DFT results

Crystal	Symmetry	Case	Functional	Remark	Result
CH3CH(CH2)NC(CH3)O(ads) → CH3CH(CH)NC(CH3)O(ads) + H(ads) on the Co(0001) surface	-	-	optB88-vdW//rev-vdW-DF2	not checked against measurements	reaction energy with each species adsorbed separately -0.07 eV
WSi2	I4/mmm	neutral W vacancy	RPBE on r2SCAN geometries	not checked against measurements; may not be converged with the cell's size	formation energy relative to bulk W 2.83 eV